Computed values

We ran LDA on a (1 0 0) slab of triclinic Au2GeBi2 (No. 2) (7.9 Å film) (remark: doubtful: it includes the strain energy of another functional's geometry) and found that its specific surface energy is 0.71 J/m^2.
When a Cu-for-Co substitution (CuCo) (site 1 of 2) in cubic CoMg (No. 227) (1 in 12) is calculated with PBEsol, the average DOS within approximately ±0.4 eV of the Fermi level is 0.976 states/eV per atom, the spin polarization ratio near the Fermi energy is -37.80 %, the total spin magnetic moment of the cell is 10.9 Bohr magnetons and the highest spin magnetic moment among all atomic sites is 1.456 Bohr magnetons.
When a neutral Sc-on-Te antisite defect (ScTe) in rhombohedral Sc2SbTe (No. 160) (28-atom cell) is calculated with TASK, the average DOS within approximately ±0.4 eV of the Fermi level is 0.715 states/eV per atom.
When tetragonal AgCs2Cl7 (No. 139) is calculated with r2SCAN+D4, the formation energy from the elements is -1.22 eV per atom.